DFT results

TiGeO4 (Cmmm) by DFT-r2SCAN → calculated VBM–CBM gap 1.71 eV
Ba2GeTe2Se2 (P2_1/m) by DFT-HSE06 → calculated VBM–CBM gap 1.55 eV
Li18AuTa17O36 (P3m1) by DFT-r2SCAN → calculated VBM–CBM gap 0.58 eV
Cu3GaTe4 (Pmn2_1) by r2SCAN+rVV10 → calculated VBM–CBM gap 0.00 eV
Ba2Mg3In5 (P-4m2) by DFT-r2SCAN → calculated VBM–CBM gap 0.00 eV
Ag2ZnGeS4 (Pmn2_1) by G0W0 with spin-orbit coupling → calculated VBM–CBM gap 2.03 eV [observed: Ag2ZnGeS4 (phase not stated): band gap 2.5 eV (powder)]
Tm2AlC (P6_3/mmc) by DFT-r2SCAN (remark: 4f levels left out) → calculated VBM–CBM gap 0.00 eV
AgPb27Ti2O33 (P1) by DFT-HSE06 → calculated VBM–CBM gap 1.33 eV
Zn(NH3)CO3 (Pna2_1) by QSGW → calculated VBM–CBM gap 9.04 eV
Cu2GaAlSeS3 (P1) by DFT-HSE06 → calculated VBM–CBM gap 2.38 eV
LiAlGeTe4 (I-4) by DFT-HSE06 → calculated VBM–CBM gap 1.36 eV
Pb15CuS48 (Cm) by DFT-HSE06 → calculated VBM–CBM gap 1.03 eV